compound	space group	system	functional	specific surface energy [J/m2]
Pt2Sn	I4/mmm	(114) surface	DFT (r2SCAN)	1.03
Y3InSe6 (131) surface	Cmc21, no. 36	-	r2SCAN+rVV10	0.69
Ca2InTaO6 (11-20) surface	R3, no. 146	-	DFT (r2SCAN)	1.38
Ga2Al4O9 (100) surface	C2/m, no. 12	-	DFT (r2SCAN)	0.82
Sr8Bi4OF2 (112) surface	I4/mmm, no. 139	-	DFT (r2SCAN)	0.54
Mg3HfIr4 (113) surface	P4/mmm, no. 123	-	DFT (r2SCAN)	2.24
Sn4TeS3 (001) surface	P-1, no. 2	-	r2SCAN+rVV10	0.24
Zr4Ga5 (110) surface	I4/mmm, no. 139	-	DFT (r2SCAN)	1.66